Calculations on tetrakis(dimethylamido)zirconium adsorbed on SiOCH model surface of methylated a-SiO2 (2.8 Si-CH3/nm², 1.4 OH/nm²) (1.45 nm² cell) with transition-state theory on ωB97M-V//r²SCAN+rVV10 (remark: not checked against measurements; one patch of a glass that a learned potential made; the slab may have a lower form) yield an Arrhenius desorption activation energy of the intact molecule at 250 °C of 1.24 eV, a lg(k_des/s⁻¹), molecular desorption, T = 150 °C of 7.5, a lg(k_des/s⁻¹), molecular desorption, T = 250 °C of 10.4 and a lg(k_des/s⁻¹), molecular desorption, T = 350 °C of 12.3.
Calculations on acetylacetone (enol) adsorbed on amorphous WO3 with 4.1 OH per nm² (a model of tungsten's native oxide) (1.46 nm² cell) with transition-state theory on rev-vdW-DF2//r²SCAN+rVV10 (remark: not checked against measurements; one patch of a glass that a learned potential made) yield an Arrhenius desorption activation energy of the intact molecule at 250 °C of 0.78 eV, a lg(k_des/s⁻¹), molecular desorption, T = 150 °C of 9.4, a lg(k_des/s⁻¹), molecular desorption, T = 250 °C of 11.2 and a lg(k_des/s⁻¹), molecular desorption, T = 350 °C of 12.4.
Calculations on bis(ethylcyclopentadienyl)ruthenium adsorbed on a full inhibitor layer of aniline (bound by aniline → C6H6N* + ½ H2; 4.5 per nm²), less one molecule per cell, on bare TiN(100) surface (1.78 nm² cell) with transition-state theory on r²SCAN+rVV10 (remark: not checked against measurements; its electronic state is in doubt; with estimated vibrations) yield an Arrhenius desorption activation energy of the intact molecule at 250 °C of 0.74 eV, a log10 of the prefactor of molecular desorption in s⁻¹ at 250 °C of 18.2, a lg(k_des/s⁻¹), molecular desorption, T = 150 °C of 9.5, a lg(k_des/s⁻¹), molecular desorption, T = 250 °C of 11.2 and a lg(k_des/s⁻¹), molecular desorption, T = 350 °C of 12.3.
With transition-state theory on r²SCAN+rVV10, we obtain for ZrCl4 adsorbed on a full inhibitor layer of butanethiol (bound by BuSH → C4H9* + S* + ½ H2; 2.7 per nm²), less one molecule per cell, on bare (110) face of tungsten (1.48 nm² cell) (remark: not checked against measurements; with estimated vibrations) an Arrhenius desorption activation energy of the intact molecule at 250 °C of 2.46 eV, a log10 of the prefactor of molecular desorption in s⁻¹ at 250 °C of 17.7, a lg(k_des/s⁻¹), molecular desorption, T = 150 °C of -11.7, a lg(k_des/s⁻¹), molecular desorption, T = 250 °C of -6.0 and a lg(k_des/s⁻¹), molecular desorption, T = 350 °C of -2.2.
With transition-state theory on r²SCAN+rVV10, we obtain for HfCl4 adsorbed on a full inhibitor layer of N,N-dimethylaniline (bound by PhNMe2 → C8H10N* + ½ H2; 1.9 per nm²), less one molecule per cell, on bare Ru(0001) (1.57 nm² cell) (remark: not checked against measurements; with estimated vibrations) an Arrhenius desorption activation energy of the intact molecule at 250 °C of 3.25 eV, a log10 of the prefactor of molecular desorption in s⁻¹ at 250 °C of 17.6, a lg(k_des/s⁻¹), molecular desorption, T = 150 °C of -21.1, a lg(k_des/s⁻¹), molecular desorption, T = 250 °C of -13.7 and a lg(k_des/s⁻¹), molecular desorption, T = 350 °C of -8.7.
With transition-state theory on r²SCAN+rVV10, we obtain for tetrakis(ethylmethylamido)hafnium adsorbed on wurtzite CoO(0001) with 5.7 bridging OH per nm² (a model of native cobalt oxide) (1.40 nm² cell) (remark: not checked against measurements; includes a rearrangement of the surface) an Arrhenius desorption activation energy of the intact molecule at 250 °C of 2.37 eV, a log10 of the prefactor of molecular desorption in s⁻¹ at 250 °C of 23.9, a lg(k_des/s⁻¹), molecular desorption, T = 150 °C of -4.3, a lg(k_des/s⁻¹), molecular desorption, T = 250 °C of 1.1, a lg(k_des/s⁻¹), molecular desorption, T = 350 °C of 4.8 and a lg(k_des/s⁻¹), molecular desorption, T = 450 °C of 7.4.
Calculations on dimethylbis(methylcyclopentadienyl)hafnium adsorbed on a full inhibitor layer of acetylacetone (enol) (bound by Hacac + NH2* → C5H7O2* + NH3; 3.4 per nm²), less one molecule per cell, on a-Si3N4 with an areal density of 4.3 per nm² for NH2 and 4.3 per nm² for NH (1.16 nm² cell) with transition-state theory on HSE06-D3(BJ)//r²SCAN+rVV10 (remark: not checked against measurements; one patch of a glass that a learned potential made; the slab has a lower form; with estimated vibrations) yield an Arrhenius desorption activation energy of the intact molecule at 250 °C of 0.82 eV, a lg(k_des/s⁻¹), molecular desorption, T = 150 °C of 8.6, a lg(k_des/s⁻¹), molecular desorption, T = 250 °C of 10.5 and a lg(k_des/s⁻¹), molecular desorption, T = 350 °C of 11.7.
With transition-state theory on optB88-vdW//r²SCAN+rVV10, we obtain for pyridine adsorbed on Cu2O(100) surface bearing 5.6 bridging OH groups per nm², representing the native oxide of copper (1.43 nm² cell) (remark: not checked against measurements) an Arrhenius desorption activation energy of the intact molecule at 250 °C of 0.67 eV, a lg(k_des/s⁻¹), molecular desorption, T = 150 °C of 8.2, a lg(k_des/s⁻¹), molecular desorption, T = 250 °C of 9.8, a lg(k_des/s⁻¹), molecular desorption, T = 350 °C of 10.8 and a lg(k_des/s⁻¹), molecular desorption, T = 450 °C of 11.5.
With transition-state theory on rev-vdW-DF2//r²SCAN+rVV10, we obtain for MoO2Cl2 adsorbed on a full inhibitor layer of 1-octanethiol (bound by OctSH + OH* → C8H17S* + H2O; 4.5 per nm²), less one molecule per cell, on amorphous Al2O3 film surface with an areal OH density of 7.2/nm² (1.11 nm² cell) (remark: not checked against measurements; one patch of a glass that a learned potential made; the slab has a lower form; with estimated vibrations) an Arrhenius desorption activation energy of the intact molecule at 400 °C of 0.57 eV, a lg(k_des/s⁻¹), molecular desorption, T = 250 °C of 11.8 and a lg(k_des/s⁻¹), molecular desorption, T = 400 °C of 13.0.
Calculations on trimethylaluminium adsorbed on amorphous HfO2 with 6.7 OH per nm² (1.19 nm² cell) with transition-state theory on ωB97M-V//r²SCAN+rVV10 (remark: not checked against measurements; one patch of a glass that a learned potential made) yield an Arrhenius desorption activation energy of the intact molecule at 250 °C of 1.64 eV, a lg(k_des/s⁻¹), molecular desorption, T = 150 °C of -0.3, a lg(k_des/s⁻¹), molecular desorption, T = 250 °C of 3.4, a lg(k_des/s⁻¹), molecular desorption, T = 350 °C of 5.9 and a lg(k_des/s⁻¹), molecular desorption, T = 450 °C of 7.7.
Calculations on Si2Cl6 adsorbed on bare (111) face of copper (0.88 nm² cell) with transition-state theory on r²SCAN+rVV10 (remark: a lower, reacted state exists) yield an Arrhenius desorption activation energy of the intact molecule at 250 °C of 0.57 eV, a log10 of the prefactor of molecular desorption in s⁻¹ at 250 °C of 16.9, a lg(k_des/s⁻¹), molecular desorption, T = 150 °C of 10.2, a lg(k_des/s⁻¹), molecular desorption, T = 250 °C of 11.5, a lg(k_des/s⁻¹), molecular desorption, T = 350 °C of 12.4 and a lg(k_des/s⁻¹), molecular desorption, T = 450 °C of 13.0.
With transition-state theory on HSE06-D3(BJ)//r²SCAN+rVV10, we obtain for bis(ethylcyclopentadienyl)ruthenium adsorbed on a full inhibitor layer of 3-hexyne (bound by hexyne + H* → C6H11*; 3.0 per nm²), less one molecule per cell, on hydroxylated m-ZrO2(-111) with 4.5 bridging OH/nm² (1.33 nm² cell) (remark: not checked against measurements; the reference layer relaxed to a lower form; with estimated vibrations) an Arrhenius desorption activation energy of the intact molecule at 250 °C of 0.69 eV, a lg(k_des/s⁻¹), molecular desorption, T = 150 °C of 10.0, a lg(k_des/s⁻¹), molecular desorption, T = 250 °C of 11.6 and a lg(k_des/s⁻¹), molecular desorption, T = 350 °C of 12.6.
With transition-state theory on r²SCAN+rVV10, we obtain for Mo(CO)6 adsorbed on a full inhibitor layer of bis(dimethylamino)dimethylsilane (bound by SiMe2(NMe2)2 → SiC6H17N2* + ½ H2; 2.0 per nm²) on bare (110) face of molybdenum (1.54 nm² cell) (remark: not checked against measurements; with estimated vibrations) an Arrhenius desorption activation energy of the intact molecule at 250 °C of 0.40 eV, a log10 of the prefactor of molecular desorption in s⁻¹ at 250 °C of 16.4, a lg(k_des/s⁻¹), molecular desorption, T = 150 °C of 11.6 and a lg(k_des/s⁻¹), molecular desorption, T = 250 °C of 12.6.
With transition-state theory on HSE06-D3(BJ)//r²SCAN+rVV10, we obtain for bis(cyclopentadienyl)dimethylhafnium adsorbed on (3 NH2 + 1 NH3) per 4 top Al atoms on AlN(0001) (1.00 nm² cell) (remark: not checked against measurements; the polar slab has an unscreened field) an Arrhenius desorption activation energy of the intact molecule at 250 °C of 0.63 eV, a lg(k_des/s⁻¹), molecular desorption, T = 150 °C of 9.6, a lg(k_des/s⁻¹), molecular desorption, T = 250 °C of 11.1, a lg(k_des/s⁻¹), molecular desorption, T = 350 °C of 12.1 and a lg(k_des/s⁻¹), molecular desorption, T = 450 °C of 12.7.
Calculations on tetrakis(dimethylamido)hafnium adsorbed on a full inhibitor layer of aniline (bound by aniline + OH* → C6H6N* + H2O; 4.3 per nm²) on amorphous InGaZnO4 film surface with an areal OH density of 6.9/nm² (1.16 nm² cell) with transition-state theory on optB88-vdW//r²SCAN+rVV10 (remark: not checked against measurements; one patch of a glass that a learned potential made; the slab has a lower form; with estimated vibrations) yield an Arrhenius desorption activation energy of the intact molecule at 250 °C of 0.95 eV, a lg(k_des/s⁻¹), molecular desorption, T = 150 °C of 7.7, a lg(k_des/s⁻¹), molecular desorption, T = 250 °C of 9.9 and a lg(k_des/s⁻¹), molecular desorption, T = 350 °C of 11.4.
Calculations on tetrakis(dimethylamido)hafnium adsorbed on a full inhibitor layer of aniline (bound by aniline + OH* → C6H6N* + H2O; 3.9 per nm²) on amorphous Ta2O5 film surface with an areal OH density of 4.7/nm² (1.27 nm² cell) with transition-state theory on optB88-vdW//r²SCAN+rVV10 (remark: not checked against measurements; one patch of a glass that a learned potential made; the slab has a lower form; with estimated vibrations) yield an Arrhenius desorption activation energy of the intact molecule at 250 °C of 0.89 eV, a lg(k_des/s⁻¹), molecular desorption, T = 150 °C of 8.5, a lg(k_des/s⁻¹), molecular desorption, T = 250 °C of 10.5 and a lg(k_des/s⁻¹), molecular desorption, T = 350 °C of 11.9.
With transition-state theory on ωB97M-V//r²SCAN+rVV10, we obtain for (dimethylamino)trimethylsilane adsorbed on amorphous Si2N2O surface model with NH2, OH and NH groups at respective areal densities of 1.7, 3.4 and 3.4 nm⁻² (1.18 nm² cell) (remark: not checked against measurements; one patch of a glass that a learned potential made; the slab has a lower form) an Arrhenius desorption activation energy of the intact molecule at 250 °C of 0.72 eV, a lg(k_des/s⁻¹), molecular desorption, T = 150 °C of 9.4, a lg(k_des/s⁻¹), molecular desorption, T = 250 °C of 11.1, a lg(k_des/s⁻¹), molecular desorption, T = 350 °C of 12.2 and a lg(k_des/s⁻¹), molecular desorption, T = 450 °C of 13.0.